Computed values

| Formula | Space group | Method | Remark | Dimensionless electron–phonon coupling λel-ph | Transport e-ph coupling strength in the a direction, λtr,a | b-axis transport EPC constant | Transport electron-phonon coupling constant λtr along c | ω_log [meV] |
|---|---|---|---|---|---|---|---|---|
| Ta3B4 | Immm | RPBE | not checked against measurements | 0.361 | 0.354 | 0.377 | 0.374 | 28.7 |